First-principles data

With r2SCAN+rVV10, we obtain for an arsenic-on-selenium substitution (AsSe) (site 2 of 5) in Mo2Nb2S3Se5 (P3m1) (on 1 of 15 sublattice sites) a substitutional energy of 1.52 eV. Calculations on a gallium-on-zinc substitution (GaZn) in InZnZr4C2 (P-6m2) (on 1 of 4 sublattice sites) with DFT-r2SCAN yield a substitutional energy of -1.00 eV. Calculations on Pb substituting for Si (6-fold site) in Sc2ZrNi4Si4 (Immm) (1 in 16) with DFT-HSE06 yield a substitutional energy of 2.61 eV. With SevenNet-l3i5 (machine-learned potential), we obtain for an iridium-on-aluminum substitution (IrAl) in B2 AlFe (on 1 of 16 sublattice sites) a substitutional energy of 1.13 eV. Calculations on Sb substituting for Te (site 1 of 3) in Pb8Se3Te5 (P2/m) (1 in 10) with DFT-HSE06 (remark: doubtful) yield a substitutional energy of 1.51 eV. Calculations on a lead-on-aluminum substitution (PbAl) (8-fold site) in Al3Rh2Ru (P4/mmm) (on 1 of 12 sublattice sites) with GAM (remark: doubtful: it includes the strain energy of another functional's geometry) yield a substitutional energy of 3.31 eV. With DFT-PBEsol, we obtain for a titanium-on-scandium substitution (TiSc) in GaInScN3 (P-3m1) (on 1 of 8 sublattice sites) a substitutional energy of 1.31 eV. Calculations on a magnesium-on-niobium substitution (MgNb) (site 2 of 2) in distorted 1T-NbTe2 (on 1 of 9 sublattice sites) with optB88-vdW (remark: doubtful: it includes the strain energy of another functional's geometry) yield a substitutional energy of 0.64 eV. With r2SCAN+D3(BJ)-ATM, we obtain for As substituting for O in MgCdZn2O4 (I-4) (1 in 16) (remark: doubtful: it includes the strain energy of another functional's geometry) a substitutional energy of 5.41 eV. With SevenNet-0 (machine-learned potential), we obtain for Si substituting for C in tetragonal YC2 (I4/mmm) (1 in 16) (remark: doubtful: this method may have relaxed the cell to another structure than the given one) a substitutional energy of 1.72 eV. With MACE-MPA-0 (machine-learned potential), we obtain for a tungsten-on-palladium substitution (WPd) in Pd2Ti (I4/mmm) (on 1 of 18 sublattice sites) a substitutional energy of 1.95 eV. With MS-B86bl, we obtain for a tin-on-aluminum substitution (SnAl) (site 1 of 4) in Al7P6As (Imm2) (on 1 of 14 sublattice sites) (remark: doubtful: it includes the strain energy of another functional's geometry) a substitutional energy of 2.28 eV. With DFT-PBEsol, we obtain for a hydrogen-on-oxygen substitution (H_O) (site 1 of 2) in paramontroseite VO2 (on 1 of 16 sublattice sites) a substitutional energy of 3.80 eV. Calculations on Se substituting for P in Ca2Cu4Si3P (P4mm) (1 in 4) with AM05 (remark: doubtful: it includes the strain energy of another functional's geometry) yield a substitutional energy of 0.39 eV. Calculations on a mercury-on-aluminum substitution (HgAl) (next to 10 Al) in Al11MnLa (P-1) (on 1 of 22 sublattice sites) with DFT-PBEsol yield a substitutional energy of 0.32 eV. With DFT-HSE06, we obtain for Zn substituting for Au (12-fold site) in Au7Cu2 (P-62m) (1 in 21) a substitutional energy of -0.65 eV. Calculations on As substituting for S (site 2 of 3) in Si2S3Se (Cm) (1 in 24) with PET-OMat-S+D3(BJ) (machine-learned potential) yield a substitutional energy of 2.17 eV. Calculations on Zr substituting for Hf in HfAt4 (P-1) (1 in 6) with OFR2 (remark: doubtful: it includes the strain energy of another functional's geometry) yield a substitutional energy of -0.23 eV. Calculations on a lead-on-aluminum substitution (PbAl) in AlZr5C2 (P-6m2) (on 1 of 4 sublattice sites) with DFT-PBEsol yield a substitutional energy of -0.46 eV. Calculations on a zinc-on-germanium substitution (ZnGe) (9-fold site) in Y5Ge3 (Fmmm) (on 1 of 12 sublattice sites) with PET-OMat-S (machine-learned potential) yield a substitutional energy of 1.36 eV. Calculations on a gallium-on-silicon substitution (GaSi) (next to 6 Pt and 3 Zr) in Pt4Zr3Si4 (C2/m) (on 1 of 12 sublattice sites) with DFT-PBEsol (remark: doubtful: it relaxed to a cell whose proportions differ from the given one's by over 8%) yield a substitutional energy of 0.46 eV. Calculations on Y substituting for Yb in YbPdCu4 (F-43m) (1 in 4) with SOGGA11 yield a substitutional energy of -0.50 eV. Calculations on an antimony-on-nitrogen substitution (SbN) (site 2 of 4) in AlGa5N4As2 (Cm) (on 1 of 12 sublattice sites) with DFT-HSE06 (remark: doubtful: it includes the strain energy of another functional's geometry) yield a substitutional energy of 1.33 eV. Calculations on a titanium-on-scandium substitution (TiSc) (site 2 of 3) in Ir3Sc5 (P-1) (on 1 of 20 sublattice sites) with DFT-HSE06 yield a substitutional energy of 0.64 eV. With TM, we obtain for a gallium-on-lead substitution (GaPb) in PbB2ZrO6 (R-3) (on 1 of 7 sublattice sites) (remark: doubtful: it includes the strain energy of another functional's geometry) a substitutional energy of 2.02 eV. With DFT-r2SCAN, we obtain for a gallium-on-silicon substitution (GaSi) (5-fold site) in Ir4NbY2Si3 (P-4m2) (on 1 of 12 sublattice sites) a substitutional energy of 0.97 eV. With DFT (LDA), we obtain for a phosphorus-on-oxygen substitution (PO) in InCu6O8 (I4/mmm) (on 1 of 16 sublattice sites) (remark: doubtful: it includes the strain energy of another functional's geometry) a substitutional energy of 3.69 eV. Calculations on a sodium-on-hafnium substitution (NaHf) in Nb2HfC2 (C2/m) (on 1 of 7 sublattice sites) with DFT-HSE06 yield a substitutional energy of 4.89 eV. Calculations on a tantalum-on-vanadium substitution (Ta_V) in Cr4V3 (R-3) (on 1 of 12 sublattice sites) with N12 (remark: doubtful: it includes the strain energy of another functional's geometry) yield a substitutional energy of 0.45 eV. With MS-B86bl, we obtain for a silver-on-platinum substitution (AgPt) in NiPtHf2Si2 (R3m) (on 1 of 4 sublattice sites) (remark: doubtful: it includes the strain energy of another functional's geometry) a substitutional energy of 3.40 eV. With DFT-r2SCAN, we obtain for a cobalt-on-osmium substitution (CoOs) in OsY4Br4 (C2/c) (on 1 of 4 sublattice sites) a substitutional energy of 1.41 eV. With r2SCAN+D3(BJ)-ATM, we obtain for F substituting for O (site 1 of 4) in HfVSi2O7 (C2) (1 in 21) a substitutional energy of 3.20 eV.